DFT results

formula  method  Bader charge on the adsorbate (net) [e]  adsorption-induced work function shift Δφ for a surface area of 1.01 nm² per adsorbate [eV]  harmonic ν_max of the adsorbate [cm-1]
PF adsorbed on Rh(111)  rev-vdW-DF2  0.17  0.10  817